crystal  space group  case  method  remark  substitution energy [eV]
Ru₃CoRh₂Al₆  Cmmm  Ir at the Co position, 1 of 4 replaced  hybrid DFT (HSE06)  -  -1.7
α-tellurium dioxide  P4₁2₁2  Cd at the Te position, 1 of 16 replaced  r2SCAN+rVV10  -  2.3
Ti6Ni7Al16  Fm-3m  Si substituting for Al (12-fold site), 1 in 16  DFT-PBEsol  -  -0.6
V₉Te₈  P1  Nb at the vanadium position (site 1 of 9), 1 of 18 replaced  DFT-PBEsol  -  -0.1
Ir₂RhGa₄  I4/mmm  Co at the Rh position, 1 of 4 replaced  PET-OMat-S (machine-learned potential)  -  0.9
Ti₃Pt₂Ga  P4/mmm  Hg at the Ga position, 1 of 4 replaced  hybrid DFT (HSE06)  -  1.1
Zr₂Ni₂Si₃  P2₁/m  Ti at the Zr position (9-fold site), 1 of 8 replaced  DFT (LDA)  doubtful: it includes the strain energy of another functional's geometry  1.0
wurtzite aluminum nitride  -  Cr at the Al position, 1 of 36 replaced  DFT-PBEsol  -  3.7
Ba₃Fe₂AlO₉  P3̄m1  Sr at the Ba position (site 2 of 2), 1 of 9 replaced  SCAN+rVV10  doubtful: it includes the strain energy of another functional's geometry  -0.5
Zn₃SeTe₂  Pmm2  Bi at the Te position (site 2 of 3), 1 of 8 replaced  SevenNet-0 (machine-learned potential)  -  1.2
Sr₂CaSnTe₄  P2/m  Bi at the Sn position, 1 of 4 replaced  r2SCAN+rVV10  -  1.4
LaNi₄Si  Cmmm  Hf at the La position, 1 of 6 replaced  BEEF-vdW  doubtful: it includes the strain energy of another functional's geometry  0.3
Mg2HfZrN4  P2/m  Ga substituting for Mg (site 1 of 2), 1 in 8  r2SCAN+D3(BJ)-ATM+SOC  -  2.9
In₅Ga₂P₅As₂  Imm2  Si at the As position (next to 4 In), 1 of 4 replaced  r2SCAN+SOC  doubtful: it includes the strain energy of another functional's geometry  1.7
TaNbNi2Al4  Cm  Sn substituting for Ta, 1 in 4  DFT-PBEsol  -  0.8
Sr₂InSbO₆  C2/m  P at the O position (3-fold site), 1 of 18 replaced  DFT-PBEsol  -  6.2
Cu2GeS2Te  Imm2  N substituting for S, 1 in 10  DFT (LDA)  doubtful: it includes the strain energy of another functional's geometry  1.5
Si3C  P-6m2  O substituting for C, 1 in 8  SevenNet-l3i5 (machine-learned potential)  -  -1.3
BaZnGa  P6₃/mmc  Cs at the Ba position, 1 of 8 replaced  DFT-PBEsol  -  1.6
Cd3Hg4ZnS8  Pm  Ga substituting for Cd (site 3 of 3), 1 in 6  SevenNet-l3i5 (machine-learned potential)  -  0.1
LaNiBi  P6₃/mmc  Pb at the Bi position, 1 of 12 replaced  DFT-PBEsol  -  0.7
CaNiSi₂  C2/c  Pb at the Si position (4-fold site), 1 of 16 replaced  PET-OMat-S (machine-learned potential)  -  1.8
Cd₈Se₃Te₅  Cm  Hg at the Cd position (site 5 of 5), 1 of 16 replaced  DFT-PBEsol  -  0.6
SrBi₂O₆  P3̄1m  Y at the Sr position, 1 of 6 replaced  GAM  doubtful: it includes the strain energy of another functional's geometry  -1.4